DFT results

Task: estimate the ωB97M-V/SMD//B3LYP-D4 with no outer waters result for [Pd(CH3N5)(OH)(H2O)2]+ (solvent: water) (square planar, singlet, ligand bound by 1 ring N, protonated at ring N; ligand, in any protonation state: 5-aminotetrazolate).
Answer: HOMO energy level (E_HOMO) -9.538 eV, LUMO level (possibly a diffuse orbital) -0.045 eV, solvation energy ΔE_solv in implicit solvent -294.4 kJ/mol and dipole moment relative to the centre of mass 2.52 D

Q: What does ωB97M-V//ωB97X-D3(BJ) give for the gas-phase dissociative electron attachment e⁻ + AuMe(CO) → AuMe⁻ + CO (remark: not checked against measurements)?
A: The thermochemical threshold at 0 K is 0.86 eV.

Q: What does ωB97M-V//ωB97X-D3(BJ) give for the gas-phase dissociation SiH3(iPr-amd)⁺ (rearranged) → SiH3⁺ + iPr-amd (iPr-amd: N,N'-diisopropylacetamidinato) (remark: not checked against measurements)?
A: The dissociation energy D_0 is 4.78 eV.

Task: estimate the LAK on r2SCAN geometries result for a Zn atom (bonded to 4 O; 3.94 Å from the defect) at an O vacancy holding one H (charge -1; as H on metal; the missing O was bonded to 1 In, 2 Ga and 1 Zn; nearest metals Zn at 1.6 Å, In at 2.0 Å, Ga at 2.3 Å, In at 3.2 Å and Ga at 3.4 Å) in a-InGaZnO4 at a low density of 5.24 g/cm³ (remark: such values missed their lab check; a learned potential made the glass; it may ionize in a larger cell; metals trap two of the electrons, and in HSE06 such forms are almost never as stable as charge +1).
Answer: ⁶⁷Zn quadrupole coupling constant (C_Q) 23.3 MHz

Q: What does RPBE on rescaled rev-vdW-DF2 geometries give for Sb substituting for one Ru atom 2.3 Å beneath the stepped Ru(10-15) surface (remark: the same calculation in rev-vdW-DF2 missed its lab check on pure metals)?
A: The substitution energy of Sb for Ru (Sb referenced to gas-phase SbH3 minus 3/2 H2, Ru to solid Ru) is -0.32 eV and the energy of the impurity at this site relative to the same kind of site 3.9 Å deep (negative means more stable here) is -0.16 eV.

Q: What does DFT-r2SCAN give for a Ga atom (bonded to 4 O; 3.69 Å from the defect) at interstitial H (charge +1; as a hydroxyl; nearest metals Zn at 2.2 Å, Zn at 2.4 Å, Ga at 2.4 Å, Zn at 2.5 Å and Zn at 2.5 Å) in non-crystalline In–Ga–Zn oxide with [In]:[Ga]:[Zn] = 1:3:2 (remark: not checked against measurements; a learned potential made the glass; without the cell's charged background, about 0.2 eV higher per unit of positive charge; with the core hole its sign may differ)?
A: The initial-state Ga 1s binding energy relative to the average for gallium in the defect-free film is 0.06 eV and the defect-induced initial-state shift in the Ga 1s binding energy of the same atom is -0.03 eV.

Q: What does DD-PBE0 on HSE06 geometries give for N on the O site (N_O) in α-quartz silicon(IV) oxide in P3221, no. 154 (charge +1, spin 1, about C1 symmetry, nucleus: Si with 3 O at 1.58 to 1.59 Å and 1 N at 1.80 Å, 1.8 Å from the atom with the most spin) (remark: HSE06, which gave the structure, may spread the hole too far)?
A: The integrated spin magnetization in the atom's Voronoi volume is -0.005 electrons.

Q: What does DFT-PBEsol give for Sr3Au2 in R-3 (r2SCAN structure)?
A: The ballistic-limit conductance per cross-sectional area, current crossing the (0001) plane is 0.256 ×10¹⁵ S/m², the ballistic-limit conductance per cross-sectional area, current crossing the (10-10) plane is 0.189 ×10¹⁵ S/m², the ballistic-limit conductance per cross-sectional area, current crossing the (11-20) plane is 0.192 ×10¹⁵ S/m² and the ballistic-limit conductance per cross-sectional area, current crossing the (10-11) plane is 0.202 ×10¹⁵ S/m².

Q: What does r2SCAN + transition-state theory give for H interstitial in amorphous In-Ga-O (In:Ga = 1:1) (number of atoms: 180, sample index: 7) (remark: a learned potential made the glass; the activation energy is too high, to judge by measurements)?
A: The Arrhenius activation energy of the defect diffusivity (q = +1, 100–400 °C) is 1.60 eV and the log10 D0 (cm²/s), q = +1, 100–400 °C is -0.8.

Task: estimate the r2SCAN+rVV10 result for the band of the bend of OH bonded to Si (the higher in wavenumber of 2 such; one mode per cell) on OH/4H-SiC(0001) (1 ML, Si on-top sites) (supercell cross-section 1.0 nm²) (remark: an idealized termination).
Answer: ν̃_harm 1069 cm-1 and ν̃_harm with H replaced by ²H 786 cm-1

Q: What does LAK on r2SCAN geometries give for an O atom (bonded to 3 In; to 4 In without the defect; 2.26 Å from the defect) at an O vacancy (charge +2; the missing O was bonded to 2 In, 1 Ga and 1 Zn; nearest metals In at 2.0 Å, Zn at 2.3 Å, Ga at 2.3 Å, In at 2.7 Å and In at 3.4 Å) in non-crystalline In–Ga–Zn oxide with [In]:[Ga]:[Zn] = 4:2:3 (remark: such values missed their lab check; a learned potential made the glass; the structure isn't a minimum in HSE06)?
A: The ¹⁷O NMR quadrupolar coupling parameter C_Q is 4.19 MHz.

Q: What does HSE06+rVV10 on r2SCAN+rVV10 geometries give for one Na atom on free-standing graphene with a single C vacancy whose 3 rim atoms are replaced by N (remark: the same calculation in r2SCAN+rVV10 missed its lab check)?
A: The binding energy at the most stable site, relative to the free atom (positive = bound) is 3.38 eV, the energy of the transition state for crossing the sheet, with the free atom as zero is 1.22 eV, the ΔE at the most stable site, relative to an adatom on the defect-free sheet is -2.58 eV and the energy difference between the penetration transition state and an adatom on the pristine sheet, positive if the transition state is higher is 2.01 eV.